compound  space group  functional  result
KBa₂BrO₆  Fm3̄m, #225  r²SCAN  formation energy -1.5 eV/atom
2H-MoSe₂  -  r2SCAN+rVV10  volume 21 A^3/atom